DFT results

hydroxylated monoclinic ZrO2(-111), with 4.5 bridging OH per nm², surface Zr atom (bonded to 6 O, and to Cl of the adsorbate; 1.5 Å below the adsorbate-free surface's top heavy atom; one of 2 alike) beside intact adsorbed HfCp2Cl2, coverage 0.75 per nm² | r²SCAN on r²SCAN+rVV10 geometries (remark: partly dissociated, with a bond stretched by over 18%; at best metastable, as a reacted form is lower; a bond of the surface opens) | Bader charge of Zr (ground state) 2.63 e | Bader charge of Zr (with the core hole, counting its charge) 2.67 e | range of the initial-state Zr 3d5/2 shifts over the like atoms (highest less lowest) 0.06 eV